Computed values

We ran DFT-PBEsol on GeSiN<sub>2</sub>O (space group P2<sub>1</sub>) and found that its unit-cell edge length a is 5.372 Å, its b is 4.987 Å, its lattice parameter c is 5.389 Å, its density ρ is 3.728 g cm⁻³, its mean distance to the closest neighbouring atom is 1.699 Å and its lattice angle β of the conventional cell is 116.7 °.

When a sheet of In<sub>4</sub>BrCl<sub>3</sub> is calculated with HSE06@PBE, the electron affinity is 2.32 eV.